crystal & space group & case & theory & remark & result \\
\hline
interstitial-type H defect near the boundary of non-crystalline HfO$_{2}$ on non-crystalline Al$_{2}$O$_{3}$ & - & z = 2.7 Å into a-HfO$_{2}$ (z = 0 at interface 1), nearest bonded atoms 1 O at q = +1 and 2 Hf at q = -1 & HSE06 & one site in one model & net spin moment (charge state -1) 0.00 μB; length of the H atom's shortest bond, to Hf (charge state -1) 1.994 Å; intrinsic atomic orbital (IAO) charge of the H atom (charge state -1) -0.33 e \\
indium gallium oxide (amorphous, 1 In per 1 Ga) & - & O atom (bonded to 2 In and 1 Ga; 3.91 Å from the defect) at interstitial H (charge +1; as a hydroxyl; nearest metals Ga at 2.4 Å, Ga at 2.7 Å, In at 2.8 Å, In at 2.8 Å and In at 2.8 Å) & r2SCAN & such values missed their lab check; a learned potential made the glass & quadrupole coupling C_Q of ¹⁷O 4.56 MHz; field-gradient asymmetry η 0.59 \\
reaction Ru(C2H5)Cp(CO)2* + O* → Ru(CH3CH)Cp(CO)2* + OH* on Ru(10-15) precovered with 5.9 O per nm² & - & slab cell with a surface area of 1.69 nm² & harmonic transition-state theory on r2SCAN+rVV10//rev-vdW-DF2 & the same calculation in rev-vdW-DF2 missed its lab check on clean surfaces' barriers; the layer rearranges into a higher form than its reference, and a lower one may exist; the search may have missed a lower arrangement of the layer; may be too fast, as any rise to the separated fragments isn't counted & log10 of the forward rate constant in s⁻¹ (200 °C, per site at unit coverages) 1.5; log10 of the forward rate constant in s⁻¹ (300 °C, per site at unit coverages) 3.5; log10 of the forward rate constant in s⁻¹ (400 °C, per site at unit coverages) 4.9 \\
β-Mo$_{2}$N(001) surface reaction MoO(NH$_{2}$)Cl$_{3}$(ad) + H(ad) → MoO(NH$_{2}$)Cl$_{2}$(ad) + HCl(ad) (Mo/N termination) & - & - & optB88-vdW//rev-vdW-DF2 & the same calculation in rev-vdW-DF2 missed its lab check; a much lower path may exist; the path's real top is probably higher; only an estimate, as no saddle converged & activation barrier from the separately adsorbed reactants 4.32 eV \\
missing O atom with N added, near the boundary of amorphous ZrO$_{2}$ on amorphous Al$_{2}$O$_{3}$ & - & d$_{int}$ = 0.1 Å (in a-Al$_{2}$O$_{3}$, from interface #1) & HISS & one site in one model; a metastable level in HSE06; includes a wider rearrangement of the stack; the same calculation in HSE06 missed its lab check & transition level above valence band of amorphous ZrO2 (0/-1) 2.91 eV \\
AlAs & F-43m & in shear on (001) along [110], other stresses relaxed & PBEsol & - & true shear stress (at 21% shear strain) 9.44 GPa; true shear stress (at 24.5% shear strain) 10.3 GPa; true shear stress (at 28% shear strain) 10.9 GPa; true shear stress (at 29.9% shear strain) 10.9 GPa; true shear stress (at 31.5% shear strain) 10.9 GPa; true shear stress (at 33.2% shear strain) 10.6 GPa \\
a shorted capacitor of polar (Pca21) ZrO2 (001) between Ti-ended TiN(111) electrodes & - & 10 cation planes thick, rock-salt TiN strained to fit the film, abrupt single-domain model, polarization counted from cubic fluorite & LDA on r2SCAN+rVV10 geometries & not checked against measurements; a band edge is near the Fermi level in r2SCAN+rVV10, so carriers may spill into the film & out-of-plane electric field in the film (negative if it opposes the polarization) -2.4 MV/cm \\
rutile germanium oxide & P4$_{2}$/mnm & F-for-O substitution next to an As-for-Ge substitution (FO–AsGe), +1 charge state, S = 1/2, symmetry close to Cs & DD-PBE0 on HSE06 geometries & this charge is never the stable one & net spin on all the As atoms 0.34 electrons; net spin on all the F atoms 0.06 electrons; net spin on all the Ge atoms 0.04 electrons; net spin on all the O atoms 0.56 electrons \\